First-principles data

vapor-phase SnH(NH2)3 splitting into neutral SnH(NH2)2 and NH2 fragments was studied in B2GP-PLYP-D3(BJ)//ωB97X-D3(BJ) (remark: not checked against measurements), where its bond dissociation energy at 0 K equals 3.12 eV.
vapor-phase CoI(CO) splitting into neutral CoI and CO fragments was studied in ωB97M-V//ωB97X-D3(BJ) (remark: not checked against measurements), where its bond dissociation energy at 0 K equals 1.54 eV.
Within B2GP-PLYP-D3(BJ)//ωB97X-D3(BJ), the gas-phase dissociation SiF(OH)3 → Si(OH)3 + F (remark: not checked against measurements) is found to have a bond dissociation energy at 0 K of 6.98 eV.
Within B2GP-PLYP-D3(BJ)//ωB97X-D3(BJ), vapor-phase SeCl(SH) splitting into neutral SeCl and SH fragments (remark: not checked against measurements) is found to have a bond dissociation energy at 0 K of 2.33 eV.
the gas-phase dissociation SiEt4 → SiEt3 + C2H5 was studied in ωB97M-V//ωB97X-D3(BJ) (remark: not checked against measurements), where its bond dissociation energy at 0 K equals 3.85 eV.
Within CCSD(T)//ωB97X-D3(BJ), the gas-phase dissociation BCl3(SMe2) → BCl2(SMe2) + Cl (remark: not checked against measurements) is found to have a bond dissociation energy at 0 K of 4.76 eV.
Within CCSD(T)//ωB97X-D3(BJ), the gas-phase dissociation ZnEt(NMe2) → ZnEt + NMe2 (remark: not checked against measurements) is found to have a bond dissociation energy at 0 K of 3.13 eV.
the reaction Ge(OH)(g) → Ge(g) + OH(g) was studied in r²SCAN-D4//ωB97X-D3(BJ) (remark: not checked against measurements; an atom's spin-orbit lowering may be too small), where its bond dissociation energy at 0 K equals 4.22 eV.
Within B2GP-PLYP-D3(BJ)//ωB97X-D3(BJ), vapor-phase WCl5(SH) splitting into neutral WCl5 and SH fragments (remark: not checked against measurements) is found to have a bond dissociation energy at 0 K of 1.66 eV.
Within PBE0-D3(BJ)//ωB97X-D3(BJ), the gas-phase dissociation NiCl2(NMe3) → NiCl(NMe3) + Cl (remark: not checked against measurements) is found to have a bond dissociation energy at 0 K of 3.48 eV.
the gas-phase dissociation HfCp2(OH) → HfCp(OH) + Cp was studied in r²SCAN-D4//ωB97X-D3(BJ) (remark: not checked against measurements), where its bond dissociation energy at 0 K equals 4.37 eV.
the gas-phase dissociation Si(OMe)4 → Si(OMe)3 + OCH3 was studied in ωB97M-V//ωB97X-D3(BJ) (remark: not checked against measurements), where its bond dissociation energy at 0 K equals 5.35 eV.
the splitting of a free POCl3 molecule into neutral POCl2 and Cl fragments was studied in r²SCAN-D4//ωB97X-D3(BJ) (remark: not checked against measurements), where its bond dissociation energy at 0 K equals 3.56 eV.
Within ωB97M-V//ωB97X-D3(BJ), the gas-phase dissociation BCl(OtBu) → B(OtBu) + Cl (remark: not checked against measurements) is found to have a bond dissociation energy at 0 K of 3.00 eV.
the splitting of a free TiH3 molecule into neutral TiH2 and H fragments was studied in CCSD(T)//ωB97X-D3(BJ) (remark: not checked against measurements), where its bond dissociation energy at 0 K equals 2.65 eV.
Within B2GP-PLYP-D3(BJ)//ωB97X-D3(BJ), the gas-phase dissociation Nb(NtBu)Br → NbBr + NtBu (remark: not checked against measurements) is found to have a bond dissociation energy at 0 K of 5.82 eV.